DFT results

HfTa5Ti4Si6 (Amm2) by PBE → ΔEf -0.68 eV per atom
WHfV2O8 (Cmmm), spins alternating (001) planes by LDA → calculated energy band gap 0.00 eV
zinc-blende aluminum phosphide (F-43m) by rSCAN → volume per atom 20.5 Å³ per atom
Eu6Co6P17 (I-43m) by PBE+U → volume per atom 18.6 Å³ per atom
Fe2PdNi (P4/mmm), +3% biaxial strain in the (001) plane by EAM (force field) → volume per atom 12.6 Å³ per atom
Ga3PAs2 (P63mc) by PET-MAD-S 1.6+D3(BJ) (machine-learned potential) → ΔEf -0.45 eV per atom
MnFe3 (P4/mmm) by r²SCAN (remark: doubtful: it includes the strain energy of another functional's geometry) → energy per atom referenced to the Cmmm structure 1.01 meV per atom
In2GaAl3N6 (Cm), -3.6% biaxial strain in the (001) plane by PBE → strain energy 32.44 meV per atom, mean in-plane stress (negative in compression) -11.99 GPa